First-principles data

Crystal  Space group  Case  Method  Remark  Result
wurtzite aluminum nitride  P6$_3$mc, no. 186  -  r²SCAN+rVV10//rev-vdW-DF2  not checked against measurements  Δ$_f$H at T = 298 K, harmonic, referenced to Al(s) + N$_2$(g) at p(N$_2$) = 1 bar -1.662 eV atom⁻¹
neutral B atom interacting with a neutral Mg atom in vacuum  -  lowest electronic state obtained, classical binary collision, repulsive part of the potential only, energy in the centre-of-mass frame  scalar-relativistic LDA  not checked against measurements  momentum-transport cross section for collisions at 100 eV 1.57 Å²; momentum-transport cross section for collisions at 300 eV 0.764 Å²; momentum-transport cross section for collisions at 1000 eV 0.295 Å²; momentum-transport cross section for collisions at 3000 eV 0.0961 Å²
InGaZnO$_4$ (amorphous, low density, 5.24 g/cm³)  -  O atom (bonded to 1 In and 2 Ga; 3.58 Å from the defect) at an O vacancy (charge 0; the missing O was bonded to 2 Ga and 1 Zn; nearest metals Ga at 1.7 Å, Ga at 1.8 Å, Zn at 1.9 Å, Zn at 2.9 Å and Zn at 3.6 Å)  r2SCAN  such values missed their lab check; a learned potential made the glass  ¹⁷O QCC (C_Q) 6.27 MHz; EFG asymmetry parameter η 0.07
diamond cubic Si  Fd-3m  As on Si's site next to C on Si's site, in its lowest form at each charge  HSE06  -  ΔE$_{form}$ at ε$_{vol}$ = -1.5% (hydrostatic), q = -1, E$_F$ at VBM -157 meV; ΔE$_{form}$ at ε$_{vol}$ = +1.5% (hydrostatic), q = -1, E$_F$ at VBM 147 meV; change in defect formation energy at -2% biaxial strain in the (001) plane, most favorable orientation, charge state -1, Fermi level at the VBM -395 meV; change in defect formation energy at +2% biaxial strain in the (001) plane, most favorable orientation, charge state -1, Fermi level at the VBM 47 meV; strain-induced shift in formation energy for the lowest-energy defect orientation, uniaxial stress along [110], -1% strain, q = -1, E$_F$ = E$_{VBM}$ -210 meV; strain-induced shift in formation energy for the lowest-energy defect orientation, uniaxial stress along [110], +1% strain, q = -1, E$_F$ = E$_{VBM}$ -60 meV